Formula	Case	Theory	Result
gaseous TiCl(OH)3	-	PBE0-D3(BJ)	dipole moment of the molecule, μ 3.59 D; ε_HOMO -8.70 eV; computed frontier orbital energy gap 6.90 eV; ZPE 105.2 kJ/mol; standard absolute molar entropy, 298 K 370 J/(mol K); wavenumber of the strongest IR-active mode in the harmonic approximation 3939 1/cm
gaseous Mg(thd)2(en)	from the crystal with space group P-1, 4 formula units per primitive cell, an ordered model of a disordered crystal	rev-vdW-DF2	total dipole moment μ_tot 4.18 D; mean r(Mg–O) 2.027 angstrom; mean r(Mg–N) 2.238 angstrom
gaseous Ir(SiH2Cl)CpCl(CO)	-	ωB97X-D3(BJ)	μ_tot 5.70 D
isolated neutral Ca–Pb atom pair	lowest state identified, negative values mean the lead end is negative	scalar-relativistic r²SCAN	μ at 0.7 Å separation -2.50 D; μ at 0.8 Å separation -1.68 D; μ at 0.9 Å separation -2.89 D; μ at 1 Å separation -3.61 D; μ at 1.1 Å separation -6.20 D; μ at 1.2 Å separation -7.08 D
isolated neutral Al–Au atom pair	lowest state identified, negative values mean the gold end is negative	scalar-relativistic r²SCAN	μ at 1.2 Å separation -0.53 D; μ at 1.3 Å separation -0.82 D; μ at 1.4 Å separation -0.39 D; μ at 1.5 Å separation -0.14 D; μ at 1.6 Å separation 0.00 D; μ at 1.8 Å separation 0.02 D
gaseous SiCl3OCHO	-	ωB97X-D3(BJ)	μ_tot 1.66 D
isolated neutral B–Ne atom pair	lowest state identified, negative values mean the neon end is negative	scalar-relativistic r²SCAN	μ at 1.2 Å separation 4.11 D; μ at 1.3 Å separation 3.78 D; μ at 1.4 Å separation 3.38 D; μ at 1.5 Å separation 2.95 D; μ at 1.6 Å separation 2.52 D; μ at 1.8 Å separation 1.72 D
gaseous SiH3(OPh)	name: (phenoxy)silane	ωB97M-V without VV10//ωB97X-D3(BJ)	μ_tot 0.62 D
gaseous SiCl2(OH2)	name: aquadichlorosilicon	ωB97M-V without VV10//ωB97X-D3(BJ)	μ_tot 3.13 D
an isolated pair of neutral Cu and In atoms	lowest electronic state found, positive if the In end is positive	scalar-relativistic r²SCAN	μ at 0.7 Å separation -1.15 D; μ at 0.8 Å separation -0.34 D; μ at 0.9 Å separation 0.10 D; μ at 1 Å separation -0.45 D; μ at 1.1 Å separation -1.04 D; μ at 1.2 Å separation -0.90 D
gaseous CrBr4	name: chromium tetrabromide	ωB97M-V without VV10//ωB97X-D3(BJ)	μ_tot 0.00 D
gaseous TaCl4(NEtMe)	name: tetrachloro(ethylmethylamido)tantalum	ωB97M-V without VV10//ωB97X-D3(BJ)	μ_tot 4.74 D
an isolated pair of neutral Tc and Tl atoms	lowest electronic state found, positive if the Tl end is positive	scalar-relativistic r²SCAN	μ at 0.9 Å separation -5.29 D; μ at 1 Å separation -5.84 D; μ at 1.1 Å separation -1.12 D; μ at 1.2 Å separation -6.57 D; μ at 1.3 Å separation -5.71 D; μ at 1.4 Å separation -4.63 D
isolated neutral Rh–I atom pair	lowest state identified, negative values mean the iodine end is negative	scalar-relativistic r²SCAN	μ at 0.8 Å separation 2.88 D; μ at 0.9 Å separation 3.23 D; μ at 1 Å separation 2.09 D; μ at 1.1 Å separation 0.23 D; μ at 1.2 Å separation -0.17 D; μ at 1.3 Å separation 0.07 D
gaseous AlMeF2	-	PBE0-D3(BJ)	dipole moment of the molecule, μ 2.30 D; ε_HOMO -9.34 eV; computed frontier orbital energy gap 8.42 eV; ZPE 106.7 kJ/mol; standard absolute molar entropy, 298 K 307 J/(mol K); wavenumber of the strongest IR-active mode in the harmonic approximation 913 1/cm
an isolated pair of neutral Al and Ge atoms	lowest electronic state found, positive if the Ge end is positive	scalar-relativistic r²SCAN	μ at 1.1 Å separation -1.01 D; μ at 1.2 Å separation -0.40 D; μ at 1.3 Å separation -0.58 D; μ at 1.4 Å separation -0.78 D; μ at 1.5 Å separation -0.99 D; μ at 1.6 Å separation -1.18 D
isolated neutral Ti–Tl atom pair	lowest state identified, negative values mean the thallium end is negative	scalar-relativistic r²SCAN	μ at 0.7 Å separation -2.98 D; μ at 0.8 Å separation -2.37 D; μ at 0.9 Å separation -3.06 D; μ at 1 Å separation -3.74 D; μ at 1.1 Å separation -4.64 D; μ at 1.2 Å separation -0.05 D
an isolated pair of neutral Zr and Lu atoms	lowest electronic state found, positive if the Lu end is positive	scalar-relativistic r²SCAN	μ at 0.35 Å separation -2.27 D; μ at 0.4 Å separation 0.13 D; μ at 0.45 Å separation 3.08 D; μ at 0.5 Å separation 0.75 D; μ at 0.6 Å separation -0.89 D; μ at 0.7 Å separation -1.23 D
isolated neutral Al–Sc atom pair	lowest state identified, negative values mean the scandium end is negative	scalar-relativistic r²SCAN	μ at 1 Å separation 3.15 D; μ at 1.1 Å separation 3.82 D; μ at 1.2 Å separation 4.51 D; μ at 1.3 Å separation 4.93 D; μ at 1.4 Å separation 5.29 D; μ at 1.5 Å separation 5.58 D
gaseous RhH2(NH2)(CO)3	-	ωB97X-D3(BJ)	μ_tot 1.87 D
gaseous CFCl3	name: trichlorofluoromethane	ωB97M-V without VV10//ωB97X-D3(BJ)	μ_tot 0.47 D; mean static electronic polarizability volume α′ 8.53 Å3
an isolated pair of neutral Cu and Hg atoms	lowest electronic state found, positive if the Hg end is positive	scalar-relativistic r²SCAN	μ at 2.4 Å separation 0.60 D
isolated neutral Zn–Y atom pair	lowest state identified, negative values mean the yttrium end is negative	scalar-relativistic r²SCAN	μ at 2 Å separation 1.89 D; μ at 2.2 Å separation 1.78 D; μ at 2.4 Å separation 1.79 D; μ at 2.6 Å separation 1.83 D; μ at 2.8 Å separation 0.21 D
an isolated pair of neutral He and Sr atoms	lowest electronic state found, positive if the Sr end is positive	scalar-relativistic r²SCAN	μ at 0.07 Å separation 0.39 D; μ at 0.1 Å separation 0.10 D; μ at 0.125 Å separation 0.27 D; μ at 0.15 Å separation 0.25 D; μ at 0.2 Å separation 0.35 D; μ at 0.25 Å separation 0.45 D
isolated neutral B–Rb atom pair	lowest state identified, negative values mean the rubidium end is negative	scalar-relativistic r²SCAN	μ at 1.5 Å separation 6.95 D; μ at 1.6 Å separation 6.99 D; μ at 1.8 Å separation 7.02 D; μ at 2 Å separation 7.18 D; μ at 2.2 Å separation 7.57 D; μ at 2.4 Å separation 8.17 D
isolated neutral V–Hg atom pair	lowest state identified, negative values mean the mercury end is negative	scalar-relativistic r²SCAN	μ at 0.3 Å separation 1.36 D; μ at 0.35 Å separation 1.56 D; μ at 0.4 Å separation 2.37 D; μ at 0.45 Å separation 2.63 D; μ at 0.5 Å separation 2.54 D; μ at 0.6 Å separation -3.29 D
isolated neutral V–Sb atom pair	lowest state identified, negative values mean the antimony end is negative	scalar-relativistic r²SCAN	μ at 1.2 Å separation -1.70 D; μ at 1.3 Å separation -1.54 D; μ at 1.4 Å separation -0.39 D; μ at 1.5 Å separation -1.19 D; μ at 1.6 Å separation -1.83 D; μ at 1.8 Å separation -2.64 D
gaseous CFClBr2	name: dibromochlorofluoromethane	ωB97M-V without VV10//ωB97X-D3(BJ)	μ_tot 0.54 D; mean static electronic polarizability volume α′ 10.7 Å3
gaseous MoCpCl(CO)2	-	ωB97X-D3(BJ)	μ_tot 5.04 D
gaseous SiF2	-	PBE0-D3(BJ)	magnitude of the electric dipole moment, μ 1.12 D; ε_HOMO -8.38 eV; computed HOMO-LUMO gap (E_LUMO − E_HOMO) 6.16 eV; zero-point energy 12.2 kJ/mol; S⦵ at 298 K 257 J/(mol K)
gaseous Ti(OMe)4(OH2)	name: aquatetramethoxotitanium	ωB97M-V without VV10//ωB97X-D3(BJ)	μ_tot 0.31 D
gaseous MoH(O)(BH2O)I2	-	ωB97X-D3(BJ)	μ_tot 1.41 D